r²SCAN+rVV10 run on Sn_5 cluster on monolayer MoTe2, lowest heaped or upright form finished: shortest Sn-Sn distance within the cluster = 2.82 Å, shortest distance to a surface Te atom = 3.17 Å, net Bader charge on the cluster = 0.08 e, net Hirshfeld spin moment on the cluster = 0.0 μB, adhesion energy against the free cluster frozen in this shape (positive if bound) = 0.94 eV